Computed values

ZnCu<sub>2</sub>Sr<sub>2</sub>O<sub>2</sub>Se<sub>2</sub> in I4/mmm was studied in r²SCAN, where its highest mode slope equals 8.9 cm-1/GPa, its highest mode Gruneisen parameter equals 1.37, its least Gruneisen parameter of modes from 50 cm-1 equals 0.73 and its bulk modulus equals 77 GPa.
Within r²SCAN, Cu4CdZnSn2S8 in P-42m is found to have a highest phonon frequency of 356 cm-1, a mean phonon frequency of 191 cm-1, a Debye temperature of the mean phonon frequency of 367 K, a widest phonon gap of 69 cm-1, a zero point energy of 35.6 meV/atom and an isochoric specific heat at 298 K of 0.395 J/(g K).
LaPd2Ga3 in P6/mmm was studied in r²SCAN, where its resistivity at 300 K (a) equals 19 μΩ cm and its resistivity at 300 K (c) equals 19 μΩ cm.
Within HSE06+SOC, holes in K5CuSb2 in R-3m is found to have a highest power factor over relaxation time (with a coefficient of at least 100 microvolt per K, 300 K) of 3.4 ×10¹⁰ W/(m K² s).
Within r2SCAN+SOC, AgSnSbS4 in Imma (remark: The undoped crystal's own electrons and holes change the coefficient by 10 μV/K or more up to 10²⁰ per cm³ at 300 K, up to 10²⁰ at 600 K and up to 10²¹ at 900 K, and the second set's often at heavier doping and lower temperature too. Those values, of which some even have their sign reversed, hang on the gap, and on giving electrons and holes the same relaxation time. r2SCAN usually makes a gap too narrow. HSE06 gives these bands a gap of 0.43 eV) is found to have a undoped Seebeck coefficient (c, 300 K) of 38 μV/K, a undoped Seebeck coefficient (c, 600 K) of -26 μV/K and a undoped Seebeck coefficient (c, 900 K) of -46 μV/K.
Within r²SCAN, VSc<sub>3</sub>O<sub>7</sub> in C222<sub>1</sub> (remark: has imaginary modes) is found to have a most imaginary phonon frequency of -145 cm-1, a highest phonon frequency of 906 cm-1 and a highest longitudinal phonon frequency at gamma of 906 cm-1.
tetragonal silver mercuric iodide was studied in r2SCAN+rVV10 (remark: without LO-TO splitting), where its highest zone-center phonon equals 131 cm⁻¹.
Within r²SCAN, Ga<sub>2</sub>SrB<sub>2</sub>O<sub>7</sub> in Cmcm is found to have a strongest infrared line of 1343 cm-1, a strongest infrared line's intensity of 2348 km/mol, a total infrared intensity of 8549 km/mol and a highest polar longitudinal frequency of 1449 cm-1.
Ba2CuTeO6 in P-1 was studied in r2SCAN and HSE06, where its static dielectric constant equals 15.7.
Nb<sub>2</sub>Ti<sub>2</sub>Y<sub>4</sub>O<sub>15</sub> in Imm2 was studied in r²SCAN, where its powder d equals 6.03 pm/V, its largest d with pump and harmonic polarised alike equals 10.2 pm/V and its Miller ratio equals 0.068 pm/V.
SrCuF4 in I4/mcm was studied in HSE, where its electronic permittivity equals 2.23, its refractive index equals 1.49, its birefringence equals 0.021, its reflectance below the gap equals 0.039 and its electronic polarisability equals 5.88 Å³ per formula unit.
NbAg<sub>3</sub>Te<sub>2</sub>Se<sub>2</sub> in Cmm2 was studied in r2SCAN+rVV10 and r2SCAN (remark: signs depend on the cell's orientation), where its piezoelectric strain coefficient (d15) equals -14.3 pC/N, its piezoelectric strain coefficient (d24) equals 12.7 pC/N, its piezoelectric strain coefficient (d31) equals -2.9 pC/N, its piezoelectric strain coefficient (d32) equals 3.7 pC/N and its piezoelectric strain coefficient (d33) equals 0.4 pC/N.
Electrons in SnCaBa in Pnma was studied in r2SCAN+SOC (remark: The undoped crystal's own electrons and holes change the coefficient by 10 μV/K or more up to 10¹⁸ per cm³ at 600 K and up to 10¹⁹ at 900 K, and the second set's often at heavier doping and lower temperature too. Those values hang on the gap, and on giving electrons and holes the same relaxation time. r2SCAN usually makes a gap too narrow. HSE06 gives these bands a gap of 0.57 eV), where its highest power factor over relaxation time (with a coefficient of at least 100 microvolt per K, 300 K) equals 3.0 ×10¹⁰ W/(m K² s) and its highest power factor over relaxation time (with a coefficient of at least 100 microvolt per K, 600 K) equals 9.7 ×10¹⁰ W/(m K² s).
Within r2SCAN+U, V2(SO4)3 in C2/c is found to have a rms displacement at 298 K (O, a) of 0.109 Å, a rms displacement at 298 K (O, b) of 0.113 Å and a rms displacement at 298 K (O, c) of 0.106 Å.
Mn<sub>2</sub>ZnS<sub>4</sub> in Fd-3m was studied in r²SCAN, where its rms displacement along one axis at 0 K (Zn) equals 0.047 Å, its rms displacement along one axis at 0 K (Mn) equals 0.046 Å and its rms displacement along one axis at 0 K (S) equals 0.054 Å.
In<sub>2</sub>CaAs<sub>2</sub>O<sub>7</sub> in R32 was studied in r²SCAN, where its largest electrons' part of the Pockels coefficient equals 1.01 pm/V.